tetragonal YPd₆Si (P4/mmm)
functional: MACE-MPA-0 (machine-learned potential)
Hill-averaged shear modulus GH: 50.69 GPa
Young's modulus (Voigt–Reuss–Hill average): 137.5 GPa
elastic constant C11: 200.5 GPa
elastic constant C12: 129.9 GPa
elastic constant C13: 138.5 GPa
elastic constant C33: 225.1 GPa